With r²SCAN+rVV10 with HSE06 band edges, we obtain for rhombohedral KDyS₂(101̄1)/monoclinic As₂Te₃(001) (remark: 4f levels left out) a valence offset (film less substrate) of -1.25 eV and a conduction offset (film less substrate) of 1.25 eV.
With r²SCAN+rVV10, we obtain for a Ru(0001)/YF₃(111) stack a spacing of 2.05 Å.
With r2SCAN meta-GGA, we obtain for H as an interstitial at the interface of Si0.5Ge0.5 on Si(110) (1.19×10¹⁴ per cm²) (remark: the alloy is an ordered stand-in) an energy relative to the main interface site (as an interstitial, in the interior of Si) of -0.01 eV, an energy relative to the main interface site (as an interstitial, in the interface) of 0.00 eV and an energy relative to the main interface site (as an interstitial, in the interior of Si0.5Ge0.5) of 0.03 eV.
Calculations on Pb(001) on LaAlO3(10−10) (rhombohedral perovskite structure) with r²SCAN+rVV10 yield a spacing of 2.37 Å.
Calculations on P42/mnm CoF2(100) on P63/mmc LiO(10-12) with r²SCAN+rVV10 yield a work of separation of 1.67 J/m², a shortest distance across of 1.78 Å and an interface dipole of 1.98 eV.
With r2SCAN meta-GGA, we obtain for the AlN(0001̄)–IrSi interface an interface energy of 1.95 J/m².
With r²SCAN+rVV10, we obtain for cubic BaNbO₃(111) on top of hexagonal GaN(112̄0) (remark: this method failed a lab check: work of separation) a work of separation of 2.71 J/m².
With r²SCAN+rVV10, we obtain for trigonal Co₂AlSi₂(112̄0) on top of orthorhombic InOF(011) (remark: this method failed a lab check: work of separation) a work of separation of 1.58 J/m².